NaBiOTe (P4/nmm) / optB88-vdW (remark: doubtful: the gap is so narrow that the bands may be inverted) / harmonic average of the effective mass of holes over crystal directions: 0.475 m_e
Ga2O3 (R-3) / PBE0@PBE / computed bandgap energy: 4.76 eV; vs experiment: Ga2O3 (phase not stated): band gap 4.8 eV (native surface oxide on Ga)